BeTe (space group F4̄3m, No. 216), temperature: 300
functional: derived from AMSET without the carriers' screening of phonons (r2SCAN's bands fitted to HSE06's, with spin-orbit coupling), and from the phonons' Boltzmann equation (r2SCAN+rVV10)
dimensionless figure of merit at 900 K, optimised over electron concentration, with the phonon thermal conductivity scaled from 300 K: 0.14

AgMgF₅ (space group C2/c, No. 15)
functional: r²SCAN
magnetic moment per atom: 0.00 μB/atom

Sr₃Hg₂H₄ (space group I4/mmm, No. 139), (102) surface
functional: r²SCAN
work function: 2.73 eV

zinc-blende CdS, temperature: 300, grain: 50, mass of: S, mass: 79.0
functional: Boltzmann equation in r2SCAN, with S's mass set to 79
Tr(κph)/3 at T = 300 K from the phonon Boltzmann equation at the r2SCAN level, with one atomic species assigned a different mass: 10.58 W/(m K)
maximum directional κL at 300 K from the r2SCAN phonon Boltzmann transport equation with one element's mass modified: 10.58 W/(m K)
minimum over directions of the lattice thermal conductivity κl at 300 K from r2SCAN Boltzmann transport with mass substitution on one element: 10.58 W/(m K)
ratio of maximum to minimum directional lattice thermal conductivity at 300 K from the Boltzmann transport equation with r2SCAN and an altered atomic mass for one element: 1.00
isotopically pure average lattice thermal conductivity at 300 K (r2SCAN, BTE, one element's mass changed): 10.82 W/(m K)
mean relative phonon linewidth at 300 K (BTE, r2SCAN, one element's mass changed): 2.50 %